First-principles data

When As7V12 (P-6, no. 174) is calculated with r2SCAN, the mean V Bader volume is 11.3 Å3 and the mean As Bader volume is 19.8 Å3.
We ran r2SCAN on AlGe2In3La3 (P-62m, no. 189) and found that its mean La Bader volume is 24.4 Å3, its mean In Bader volume is 26.8 Å3, its mean Al Bader volume is 18.7 Å3 and its mean Ge Bader volume is 28.6 Å3.
When In2Te3 (C2/m, no. 12) is calculated with r2SCAN+rVV10, the mean In Bader volume is 23.5 Å3 and the mean Te Bader volume is 43.7 Å3.
We ran r2SCAN+rVV10 on AgBiCaCl6 (P-31c, no. 163) and found that its mean Ag Bader volume is 19.9 Å3, its mean Ca Bader volume is 13.1 Å3, its mean Bi Bader volume is 20.3 Å3 and its mean Cl Bader volume is 31.3 Å3.
We ran r2SCAN on La2RhAl7 (P-4m2) and found that its mean La Bader volume is 23.2 Å3, its mean Rh Bader volume is 28.8 Å3 and its mean Al Bader volume is 18.4 Å3.
We ran r2SCAN+U on Mg3MnO4 (I4/mmm, no. 139) and found that its mean Mg Bader volume is 4.6 Å3, its mean Mn Bader volume is 9.1 Å3 and its mean O Bader volume is 13.9 Å3.
We ran r2SCAN on CoFe3 (C2/m, no. 12) and found that its mean Fe Bader volume is 11.4 Å3 and its mean Co Bader volume is 11.8 Å3.
When KNp6O18 (P1, no. 1) is calculated with r2SCAN+U, the mean K Bader volume is 22.6 Å3, the mean Np Bader volume is 14.9 Å3 and the mean O Bader volume is 16.6 Å3.